Ta2AgAl (I4/mmm) was studied in DFT-HSE06, where its B$_{0}$ equals 169 GPa.

Within DFT-PBEsol, GaSbTeO$_{6}$ (P312) is found to have a B$_{0}$ of 58 GPa.

ordered W$_{0.5}$Mo$_{0.5}$Ni (Pm) was studied in EAM (force field), where its B$_{0}$ equals 156 GPa.

Within vdW-DF2, RhSi2 (Fm-3m) is found to have a B$_{0}$ of 115 GPa.

Within PET-OMat-S (machine-learned potential), V$_{3}$W$_{2}$Al (P4/mmm) is found to have a B$_{0}$ of 191 GPa.

Within DFT-PBEsol, Mg$_{2}$AgZn$_{2}$Hg (C2/m) is found to have a B$_{0}$ of 76 GPa.

Within MACE-MPA-0 (machine-learned potential), RbKAgNbO$_{4}$ (I$\bar{4}$) is found to have a B$_{0}$ of 37 GPa.

AgHg2GaTe4 (I-42m) was studied in DFT-PBEsol, where its B$_{0}$ equals 45 GPa.

YCu$_{3}$B$_{2}$ (P6/mmm) was studied in DFT-PBEsol, where its B$_{0}$ equals 166 GPa.

HfTi$_{2}$Pt$_{4}$As$_{4}$ (I$\bar{4}$2m) was studied in DFT-PBEsol, where its B$_{0}$ equals 137 GPa.

Within DFT (LDA), CuNCO (Cmcm) is found to have a B$_{0}$ of 37 GPa.

Within DFT-PBEsol, SrAlN (P4/nmm) is found to have a B$_{0}$ of 72 GPa.

Zr$_{3}$PtCu$_{2}$Zn$_{3}$ (P$\bar{6}$2m) was studied in PET-OMat-S (machine-learned potential) (remark: doubtful: it relaxed to a cell whose proportions differ from the given one's by over 8%), where its B$_{0}$ equals 127 GPa.

Ni2CuIn3 (P-3m1) was studied in PET-OMat-S (machine-learned potential), where its B$_{0}$ equals 102 GPa.

Within SOGGA, VRuCo$_{2}$ (P4/mmm) is found to have a B$_{0}$ of 293 GPa.

Within DFT (LDA), ScSbO$_{4}$ (Cmmm) is found to have a B$_{0}$ of 201 GPa.